Formula, Space group, System, Theory, Remark, Result
C1 N2 O2 Y2, P6₃/mmc, uniaxially strained by +2.25% along [0001], HSE06+BSE, -, binding energy of the lowest Q = 0 exciton 0.748 eV; n at 589 nm including e–h interaction 2.051
LuTaO4, P2/c, on the lattice of GaTaO4, HSE06+BSE, doubtful, binding energy of the lowest Q = 0 exciton 0.682 eV; n at 589 nm including e–h interaction 2.252
N1 O1 P1, Cc, "(001) biaxial strain, ε = +3%", HSE06+BSE, -, binding energy of the lowest Q = 0 exciton 1.503 eV; lowest bright exciton energy 5.854 eV; n at 589 nm including e–h interaction 1.841
Ag1 F1 O4 S1 Zn1, C2/c, -, G0W0+BSE, -, binding energy of the lowest Q = 0 exciton 1.321 eV; n at 589 nm including e–h interaction 1.695
Ca1 Cl1 I1, C2/m, uniaxially strained by +3% along [001], G0W0+BSE, -, binding energy of the lowest Q = 0 exciton 1.072 eV; n at 589 nm including e–h interaction 1.859
SrHfO3, R-3c, -, HSE06+BSE, -, binding energy of the lowest Q = 0 exciton 0.612 eV; n at 589 nm including e–h interaction 2.062
anatase hafnia, -, 3 GPa, HSE06+BSE, -, binding energy of the lowest Q = 0 exciton 0.555 eV
B2ClBr5, Pm, at 2 GPa, HSE06+BSE, -, binding energy of the lowest Q = 0 exciton 2.090 eV; lowest bright exciton energy 4.123 eV; n at 589 nm including e–h interaction 2.015